monoclinic Ta₂Mo₂CN (space group Pm, monoclinic) by PET-OMAD-S (machine-learned potential) => VRH shear modulus G 113.7 GPa, Young's modulus (Voigt–Reuss–Hill average) 298.4 GPa, isotropic Poisson ratio (VRH) 0.312, polycrystalline longitudinal sound velocity 5.748 km/s, polycrystalline shear wave velocity 3.002 km/s, Debye characteristic temperature from elastic data 428.3 K
orthorhombic cadmium diarsenide (CdAs₂) (space group Pna2₁, orthorhombic) by PBEsol => VRH shear modulus G 21.04 GPa, Young's modulus (Voigt–Reuss–Hill average) 55.42 GPa, isotropic Poisson ratio (VRH) 0.317, polycrystalline longitudinal sound velocity 3.823 km/s, polycrystalline shear wave velocity 1.979 km/s
monoclinic CdScGaSe₂Te₂ (space group C2, monoclinic) by MACE-MPA-0 (machine-learned potential) => VRH shear modulus G 10.41 GPa, Young's modulus (Voigt–Reuss–Hill average) 27.11 GPa, isotropic Poisson ratio (VRH) 0.302, polycrystalline longitudinal sound velocity 2.809 km/s, polycrystalline shear wave velocity 1.496 km/s, Debye characteristic temperature from elastic data 155.7 K
monoclinic Fr₂K₃Cl₅ (space group C2/m, monoclinic) by PBEsol => VRH shear modulus G 7.24 GPa, Young's modulus (Voigt–Reuss–Hill average) 18.77 GPa, isotropic Poisson ratio (VRH) 0.297, polycrystalline longitudinal sound velocity 2.706 km/s, polycrystalline shear wave velocity 1.455 km/s
Ba3SrAu2O4Br2 (space group Cm) by SevenNet-l3i5 (machine-learned potential) => VRH shear modulus G 12.26 GPa, Young's modulus (Voigt–Reuss–Hill average) 33.41 GPa, isotropic Poisson ratio (VRH) 0.362, polycrystalline longitudinal sound velocity 3.139 km/s, polycrystalline shear wave velocity 1.460 km/s, Debye characteristic temperature from elastic data 163.4 K
cubic ordered In₀.₂₅Ga₀.₇₅Sb (space group P-43m, cubic) by PET-OMat-S+D3(BJ) (machine-learned potential) => VRH shear modulus G 24.87 GPa, Young's modulus (Voigt–Reuss–Hill average) 63.38 GPa, elastic constant C11 68.71 GPa, elastic constant C12 35.87 GPa, elastic constant C44 32.84 GPa, isotropic Poisson ratio (VRH) 0.274
cubic ScTiCo₄ (space group F-43m, cubic) by PET-OMat-S (machine-learned potential) => VRH shear modulus G 63.79 GPa, Young's modulus (Voigt–Reuss–Hill average) 163.3 GPa, elastic constant C11 192.4 GPa, elastic constant C12 89.10 GPa, elastic constant C44 73.46 GPa, isotropic Poisson ratio (VRH) 0.280
rhombohedral PtPdCo₃Ni (space group R3m, rhombohedral) by PET-OMat-S (machine-learned potential) => VRH shear modulus G 69.87 GPa, Young's modulus (Voigt–Reuss–Hill average) 185.3 GPa, max. Γ phonon freq. (computed cell) 370.4 cm-1, isotropic Poisson ratio (VRH) 0.326, polycrystalline longitudinal sound velocity 4.776 km/s, polycrystalline shear wave velocity 2.427 km/s
monoclinic calcium metaniobate (CaNb₂O₆) (space group C2/m, monoclinic) by PBEsol => VRH shear modulus G 49.65 GPa, Young's modulus (Voigt–Reuss–Hill average) 127.8 GPa, isotropic Poisson ratio (VRH) 0.287, polycrystalline longitudinal sound velocity 6.177 km/s, polycrystalline shear wave velocity 3.376 km/s
monoclinic Na₂LaInTe₄ (space group P2/m, monoclinic) by PBEsol => VRH shear modulus G 14.57 GPa, Young's modulus (Voigt–Reuss–Hill average) 37.49 GPa, isotropic Poisson ratio (VRH) 0.287, polycrystalline longitudinal sound velocity 3.036 km/s, polycrystalline shear wave velocity 1.659 km/s, Debye characteristic temperature from elastic data 173.9 K
trigonal Hg₃S₂Se (space group P31m, trigonal) by PET-OMat-S (machine-learned potential) => VRH shear modulus G 15.10 GPa, Young's modulus (Voigt–Reuss–Hill average) 40.79 GPa, elastic constant C11 65.69 GPa, elastic constant C12 37.77 GPa, elastic constant C13 31.08 GPa, elastic constant C33 78.33 GPa
monoclinic Ca₂AlSbO₆ (space group C2/m, monoclinic) by PBEsol => VRH shear modulus G 87.40 GPa, Young's modulus (Voigt–Reuss–Hill average) 224.4 GPa, isotropic Poisson ratio (VRH) 0.284, polycrystalline longitudinal sound velocity 7.701 km/s, polycrystalline shear wave velocity 4.232 km/s